First-principles data

Crystal; Space group; Theory; Result
La5Cu3; P4/mmm; r2SCAN meta-GGA; ρλ along the worst axis 200 ×10⁻¹⁶ Ω m²
VMnRu2; P4/mmm, no. 123; r2SCAN meta-GGA; "ρλ along the worst axis 13.3 ×10⁻¹⁶ Ω m²; transport spin polarisation 7 %"
Sc3Ag3Au2; P-62m, no. 189; r2SCAN meta-GGA; ρλ along the worst axis 21.6 ×10⁻¹⁶ Ω m²
Ba3PtAu; Cmmm, no. 65; r2SCAN meta-GGA; ρλ along the worst axis 45.6 ×10⁻¹⁶ Ω m²
W3MoAl; C2/m, no. 12; r2SCAN meta-GGA; ρλ along the worst axis 17.7 ×10⁻¹⁶ Ω m²
Sc2MgSn3; C2/c; r2SCAN meta-GGA; ρλ along the worst axis 31.9 ×10⁻¹⁶ Ω m²
Ca2Ni2Ge3; Cmcm, no. 63; r2SCAN meta-GGA; ρλ along the worst axis 38.0 ×10⁻¹⁶ Ω m²
Sr3Rh7P2; R-3m, no. 166; r2SCAN meta-GGA; ρλ along the worst axis 20.5 ×10⁻¹⁶ Ω m²
Fe3Co; Cmmm; r2SCAN meta-GGA; "ρλ along the worst axis 11.2 ×10⁻¹⁶ Ω m²; transport spin polarisation 65 %"
CePdGeH; P4/nmm, no. 129; r2SCAN meta-GGA; ρλ along the worst axis 29.6 ×10⁻¹⁶ Ω m²
PtGa; P63/mmc, no. 194; r2SCAN meta-GGA; ρλ along the worst axis 26.1 ×10⁻¹⁶ Ω m²
Pd6Pt3Zn; P21/m; r2SCAN meta-GGA; ρλ along the worst axis 12.1 ×10⁻¹⁶ Ω m²
La5YMg2; I4/mmm, no. 139; r2SCAN meta-GGA; ρλ along the worst axis 19.6 ×10⁻¹⁶ Ω m²
Ca3Ni4Ga7; C2/m, no. 12; r2SCAN meta-GGA; ρλ along the worst axis 27.0 ×10⁻¹⁶ Ω m²
Pd2Pt2Sn; C2/m, no. 12; r2SCAN meta-GGA; ρλ along the worst axis 10.9 ×10⁻¹⁶ Ω m²
Ce2Mn3Cu9P7; P-6, no. 174; r2SCAN meta-GGA; ρλ along the worst axis 263 ×10⁻¹⁶ Ω m²
Ba6Pd2Pt; Pnnm, no. 58; r2SCAN meta-GGA; ρλ along the worst axis 78.5 ×10⁻¹⁶ Ω m²
La2Mg16Bi; R3m; r2SCAN meta-GGA; ρλ along the worst axis 35.2 ×10⁻¹⁶ Ω m²
Fe2RhPd2; C2/m, no. 12; r2SCAN meta-GGA; "ρλ along the worst axis 12.9 ×10⁻¹⁶ Ω m²; transport spin polarisation 55 %"
YRhCu2; I4/mmm, no. 139; r2SCAN meta-GGA; ρλ along the worst axis 20.6 ×10⁻¹⁶ Ω m²
Co2NiGe; P4/mmm, no. 123; r2SCAN meta-GGA; ρλ along the worst axis 23.9 ×10⁻¹⁶ Ω m²
Sr2PdSn3; Cm; r2SCAN meta-GGA; ρλ along the worst axis 60.7 ×10⁻¹⁶ Ω m²
Sc2RhGe3; Cm, no. 8; r2SCAN meta-GGA; ρλ along the worst axis 23.5 ×10⁻¹⁶ Ω m²
Zr3Ni3Zn; Cmcm; r2SCAN meta-GGA; ρλ along the worst axis 25.7 ×10⁻¹⁶ Ω m²